Computed values

At the r²SCAN+rVV10 level, ZrAg2Rb2Se4 (C222) shows a K_0 of 26 GPa.